Crystal	Space group	System	Theory	Result
Bi₃NbO₇	C222₁	interstitial nickel	the study of a defect (r2SCAN, against HSE06's band edges)	defect's formation energy in mid-gap, under the growth that favours it 1.03 eV; interstitial's formation energy in mid-gap, from its element 0.84 eV
BaIn2Te4	Cccm	-	HSE06+D3	calculated band gap 1.56 eV
Hf3Ge	P42/n	(110) surface	the study of adsorption in BEEF-vdW (on RPBE's structures)	spread of the adsorption energy of H over BEEF-vdW's ensemble 0.09 eV
Zn₃Sb₂O₈	C2/c	-	r²SCAN	volume 12.2 Å³ per atom
KZrS₂	R3̄m	-	r2SCAN+rVV10	shear modulus 40 GPa; Young's modulus 100 GPa
SrTi₂As₂O	P4/mmm	-	r²SCAN	energy of formation -1.76 eV per atom
rhombohedral BiAlO3	R3c	-	G0W0@r2SCAN	calculated excess of the least direct gap over the band gap by G0W0, before the exciton 0.06 eV
Er3Rh3Ga8	Immm	-	r²SCAN	density 9.27 g/cm³; energy above competing phases 39 meV/atom; states at Fermi level 0.51 per eV per atom